DFT results

crystal	space group	system	functional	remark	result
germanium	-	point defect $\mathrm{Ta_{Ge}}$, q = +1, Ta relaxed off-site to a vacancy–interstitial-like geometry, no electron–phonon scattering, defect density 1e20 cm⁻³	PBEsol (partly with r²SCAN force constants) + T-matrix and Boltzmann transport	the same calculation in r2SCAN missed its lab check on dopants that give free carriers; from a small supercell, whose images affect the defect strongly; the host's gap nearly or wholly closes in this functional; the force constants are rough; sensitive to a small gap between the defect's levels	lattice thermal conductivity κ$_{L}$ at 300 K for a boundary mean free path of 20 nm 4.26 W/m-K; lattice thermal conductivity κ$_{L}$ at 300 K for a boundary mean free path of 100 nm 6.47 W/m-K; lattice thermal conductivity κ$_{L}$ at 300 K for a boundary mean free path of 1000 nm 9.57 W/m-K
indium arsenide	-	point defect $\mathrm{Sn_{As}}$, 1 × 10^20 defects per cm^3, each with charge +1 and 2 unpaired electrons, no phonon scattering by free carriers	r²SCAN + T-matrix and Boltzmann transport	this method missed its lab check on dopants that give free carriers; leaves out scattering by the defect's spin or reorientation; rough, as its electronic state depends on the k-points; the host's gap nearly or wholly closes in this functional; sensitive to a small gap between the defect's levels	LTC at 300 K with the defect modelled solely by its mass difference ΔM 22.0 W/m-K
rhombohedral indium gallium zinc oxide	R3m	point defect $\mathrm{Ta_{Ga}}$, ordered host, 1×10²⁰ defects per cm³ in charge state +2, excluding free-carrier scattering	r²SCAN + T-matrix and Boltzmann transport	this method missed its lab check on dopants that give free carriers; the defect's scattering is probably a little low; the real, disordered material conducts heat much less well	phonon thermal conductivity parallel to the c-axis at T = 300 K 14.9 W/m-K
indium nitride	-	point defect $\mathrm{B_{In}}$, charge +1, 1 unpaired electron, off-site B, no free-carrier scattering, 1×10²⁰ cm⁻³, direction-averaged	HSE06 (partly with r²SCAN force constants) + T-matrix and Boltzmann transport	the same calculation in r2SCAN missed its lab check on dopants that give free carriers; the defect's scattering is probably a little low; leaves out scattering by the defect's spin or reorientation; from a small supercell, whose images affect the defect strongly	lattice thermal conductivity κ$_{L}$ at 300 K for a boundary mean free path of 20 nm 8.87 W/m-K; lattice thermal conductivity κ$_{L}$ at 300 K for a boundary mean free path of 100 nm 17.1 W/m-K; lattice thermal conductivity κ$_{L}$ at 300 K for a boundary mean free path of 1000 nm 30.3 W/m-K
wurtzite AlN	P63mc	Ag on Al's site, charge +1, 3 unpaired electrons, no free-carrier scattering, 1e20 defects/cm³, averaged over directions	PBEsol (partly with r²SCAN force constants) + T-matrix and Boltzmann transport	the same calculation in r2SCAN missed its lab check on dopants that give free carriers; the defect's scattering is probably a little low; leaves out scattering by the defect's spin or reorientation; from a small supercell, whose images affect the defect strongly	lattice thermal conductivity κ$_{L}$ at 300 K for a boundary mean free path of 20 nm 27.0 W/m-K; lattice thermal conductivity κ$_{L}$ at 300 K for a boundary mean free path of 100 nm 53.4 W/m-K; lattice thermal conductivity κ$_{L}$ at 300 K for a boundary mean free path of 1000 nm 79.7 W/m-K
4H-SiC	P63mc	interstitial Co, 4H polytype, charge +1, 2 unpaired electrons, no free-carrier scattering, averaged over directions	r²SCAN + T-matrix and Boltzmann transport	this method missed its lab check on dopants that give free carriers; the defect's scattering is probably a little low; leaves out scattering by the defect's spin or reorientation; rough, as it's largely extrapolated to long waves	lattice thermal conductivity (LTC) with 1 × 10^21 defects/cm^3 at T = 300 K 77.6 W/m-K
beta-Ga2O3	C2/m	Ce on Ga's site, octahedral Ga site, charge +1, no free-carrier scattering, 1e20 defects/cm³, averaged over directions	r²SCAN + T-matrix and Boltzmann transport	this method missed its lab check on dopants that give free carriers; the defect's scattering is probably a little low	lattice thermal conductivity κ$_{L}$ at 300 K for a boundary mean free path of 20 nm 5.11 W/m-K; lattice thermal conductivity κ$_{L}$ at 300 K for a boundary mean free path of 100 nm 7.49 W/m-K; lattice thermal conductivity κ$_{L}$ at 300 K for a boundary mean free path of 1000 nm 10.5 W/m-K
β-silicon nitride	-	point defect $\mathrm{P_{Si}}$, orientationally averaged, 1×10²⁰ cm⁻³ defects in the -3 charge state, P displaced on relaxation into an interstitial–vacancy-like pair, without phonon–carrier scattering	PBEsol (partly with r²SCAN force constants) + T-matrix and Boltzmann transport	the same calculation in r2SCAN missed its lab check on dopants that give free carriers; may not be converged in the phonon mesh; this method makes the pure crystal's conductivity far too high	LTC at 300 K with the defect modelled solely by its mass difference ΔM 162 W/m-K
gallium nitride	-	point defect $\mathrm{Cu_{Ga}}$, neutral defect with 2 unpaired electrons, concentration 1 × 10²⁰ cm⁻³, directionally averaged	HSE06 (partly with r²SCAN force constants) + T-matrix and Boltzmann transport	the same calculation in r2SCAN missed its lab check; leaves out scattering by the defect's spin or reorientation; rough, as its electronic state depends on the k-points	lattice thermal conductivity κ$_{L}$ at 300 K for a boundary mean free path of 20 nm 17.1 W/m-K; lattice thermal conductivity κ$_{L}$ at 300 K for a boundary mean free path of 100 nm 36.2 W/m-K; lattice thermal conductivity κ$_{L}$ at 300 K for a boundary mean free path of 1000 nm 63.1 W/m-K
zinc-blende AlP	F-43m	interstitial F, charge -1, no free-carrier scattering, 1e20 defects/cm³	r²SCAN + T-matrix and Boltzmann transport	this method missed its lab check on dopants that give free carriers; the defect's scattering is probably a little low; rough, as an atom is too loosely held to be harmonic	lattice thermal conductivity κ$_{L}$ at 300 K for a boundary mean free path of 20 nm 10.5 W/m-K; lattice thermal conductivity κ$_{L}$ at 300 K for a boundary mean free path of 100 nm 20.2 W/m-K; lattice thermal conductivity κ$_{L}$ at 300 K for a boundary mean free path of 1000 nm 31.8 W/m-K
bixbyite indium oxide	Ia$\bar{3}$	point defect $\mathrm{Ir_{In}}$, S$_{6}$-symmetric In site, q = +1, 1 unpaired electron(s), no free-carrier scattering	HSE06 (partly with r²SCAN force constants) + T-matrix and Boltzmann transport	the same calculation in r2SCAN missed its lab check on dopants that give free carriers; the defect's scattering is probably a little low; leaves out scattering by the defect's spin or reorientation	phonon thermal conductivity at 300 K and a defect density of 1 × 10¹⁷ cm⁻³ 12.8 W/m-K; lattice thermal conductivity κ$_{L}$ (300 K, 1e18 defects/cm³) 12.7 W/m-K; phonon contribution to the thermal conductivity at 300 K with 1 × 10¹⁹ defects per cm³ 12.7 W/m-K; k$_{ph}$ (300 K, defect conc. 1e20 cm⁻³) 12.1 W/m-K; lattice thermal conductivity (LTC) with 1 × 10^21 defects/cm^3 at T = 300 K 9.23 W/m-K
zinc-blende GaSb	F-43m	O on Sb's site, charge -1, O relaxed off the site, no free-carrier scattering, 1e20 defects/cm³	r²SCAN + T-matrix and Boltzmann transport	this method missed its lab check on dopants that give free carriers; the defect's scattering is probably a little low	lattice thermal conductivity κ$_{L}$ at 300 K for a boundary mean free path of 20 nm 2.92 W/m-K; lattice thermal conductivity κ$_{L}$ at 300 K for a boundary mean free path of 100 nm 5.06 W/m-K; lattice thermal conductivity κ$_{L}$ at 300 K for a boundary mean free path of 1000 nm 8.17 W/m-K